AgAu4Bi (P6/mmm) | r²SCAN | interband ε2 (0.5 eV) 80 | interband ε2 (0.75 eV) 35 | interband ε2 (1 eV) 25 | interband ε2 (1.25 eV) 20 | interband ε2 (1.5 eV) 16 | interband ε2 (2 eV) 11
SbAsO<sub>4</sub> (P2<sub>1</sub>/m, #11) | r2SCAN+rVV10 | mean electron mass 0.96 electron masses
Fe3TiSb2(PO4)6 (P1) | r2SCAN+U | energy above hull 52 meV/atom | density 3.59 g/cm³ | formation energy with spin-orbit coupling -2.257 eV/atom
Mo<sub>3</sub>MnB<sub>4</sub> (Pm, #6) | r²SCAN | net moment 0.00 μB per atom
AgBi<sub>2</sub>O<sub>4</sub> (P4/ncc, #130) | HSE06 | calculated least direct gap 1.89 eV | calculated band gap with spin-orbit coupling 1.76 eV
HfCoRhGa (F-43m, #216) | r²SCAN | energy of formation -0.70 eV per atom
Ba<sub>2</sub>Mo<sub>2</sub>N<sub>5</sub> (C2/m, #12) | r²SCAN | reflectance (450 nm) 27 % | reflectance (550 nm) 29 % | reflectance (633 nm) 30 % | reflectance (650 nm) 30 %
AgAs2O6 (C2/m) | r²SCAN | electron density of states mass 2.3 m_e | effective density of conduction states at 300 K 9e+19 per cm³ | distance to the next conduction band of its spin 2.61 eV | hole mass 1.3 m_e | hole density of states mass 3.4 m_e | effective density of valence states at 300 K 1.6e+20 per cm³
Rb2PtI4Br2 (I4/mmm) | r2SCAN+rVV10 shifted to the HSE06 gap | refractive index at long wavelengths 2.32 | electronic permittivity 5.40 | refractive index at 589 nm 2.92 | birefringence at long wavelengths 0.236 | birefringence at 589 nm 0.532 | onset of direct absorption at 1 per μm 1.84 eV
Li2ZrBr6 (P-31m) | r2SCAN+rVV10 | nearest neighbours (Zr–Br) 2.64 Å | nearest neighbours (Li–Br) 2.71 Å
LiGdRhSb (F-43m, #216) | r²SCAN | calculated band gap 0.84 eV
Ti<sub>3</sub>SnC<sub>2</sub> MAX phase | r²SCAN | band centre from the Fermi level (filled shells, C 2p) -3.57 eV
Ag2MgCr2O8 (Amm2) | r2SCAN with spin–orbit coupling | valence spin splitting 0.00 meV | conduction spin splitting 0.00 meV
TlCr3Se5 (C2/m) | r²SCAN | electron mass (along b) 0.59 m_e | electron mass (at 12° from the normal to the bc plane) 1.2 m_e | electron mass (at 12° from c) 7.3 m_e
HfRhIrIn (F-43m) | r²SCAN | magnetisation 0.073 T | spin polarisation at Fermi level -27 %
AmSb<sub>5</sub>O<sub>12</sub> (R-3m, #166) | r²SCAN | other spins edge below the valence band top 1.42 eV | other spins edge above the conduction band bottom 1.85 eV
La<sub>2</sub>NiRhSi<sub>4</sub> (Amm2, #38) | r²SCAN | elastic constant (C11) 181 GPa | elastic constant (C12) 71.7 GPa | elastic constant (C13) 87.1 GPa | elastic constant (C22) 174 GPa | elastic constant (C23) 75.7 GPa | elastic constant (C33) 181 GPa
TaCoP (P2<sub>1</sub>/m, #11) | r²SCAN | nearest neighbours (Co–P) 2.23 Å | nearest neighbours (Ta–P) 2.41 Å
Ba<sub>8</sub>AgAu<sub>2</sub>N (Cmmm, #65) | r²SCAN | electrons per atom (filled shells, N 2p) 4.8 | band centre from the Fermi level (filled shells, N 2p) -1.96 eV
Y4BBr6 (Pbam) | r2SCAN+rVV10 | field gradient Vzz (B) 0.11 ×10²¹ V/m² | field gradient's asymmetry (B) 0.75 | quadrupole coupling size (B) 0.105 MHz | highest NQR line (B) 0.057 MHz
Nb<sub>2</sub>V<sub>3</sub>W (R-3m, #166) | r²SCAN | interband ε2 (3 eV) 17 | interband ε2 (5 eV) 17
NaTlCa2Br6 (R3) | r2SCAN+rVV10 | hole mass (in the ab plane) 3.3 m_e | hole mass (along c) 5.0 m_e
Ti6Zn5Al (Cmmm) | r²SCAN | mean Bader basin volume (Ti) 12.3 Å³ | mean Bader basin volume (Zn) 18.2 Å³ | mean Bader basin volume (Al) 19.6 Å³
MoPt<sub>14</sub>Cu (P4/mmm, #123) | r²SCAN | interband ε2 (3 eV) 12 | interband ε2 (5 eV) 5.2